{"compound": "CrTiTaO₆", "space_group": "No. 102", "system": "gap: HSE06, wavelength: 290, period: 80, width: 24, height: 119", "method": "Meep, on r²SCAN+U with the gap of HSE06", "wire-grid extinction ratio at 290 nm [dB]": 5.7, "wire-grid transmittance at 290 nm [%]": 86}